First-principles data

Pt5Pd in P4/mmm, (110) surface, 3.9 Å film; HSE06 (remark: doubtful); DOS within ~0.2 eV of EF: 1.028 states/eV per atom
Pd3 Ta1, (10-10) surface slab, ~14 Å thick ({10-10} of the parent hexagonal lattice), outermost Pd replaced by Ni; HSE06; DOS within ~0.2 eV of EF: 0.373 states/eV per atom
tetragonal Al4 Ir5 W1 in P4/mmm, (110) face, 4.1 Å thick film; PBEsol; DOS within ~0.2 eV of EF: 0.818 states/eV per atom
orthorhombic In1 Ni2 Te1 in Pbcm, (100) face, 7.9 Å thick film; HSE12 (remark: doubtful); DOS within ~0.2 eV of EF: 0.381 states/eV per atom